polar orthorhombic (Pca21) HfO2 with Sn on 3.12% of the cation sites and uncompensated vacancies on 3.12% of the O sites, stress-free, one quasi-random Hf31SnO62 cell, uniform polarization reversal through the tetragonal structure
functional: r2SCAN+rVV10
volume per cation site (at the transition state): 33.23 Å³
theoretical band gap (at the transition state): 2.07 eV

W (Im-3m), F interstitial, ground-state site, F–W coordination number 4, fluorine uptake from HF with H2 evolution
functional: PBEsol on rescaled r2SCAN geometries
remark: not checked against measurements
solution energy (without zero-point energy): 5.72 eV
solution energy (with zero-point energy from r2SCAN): 5.71 eV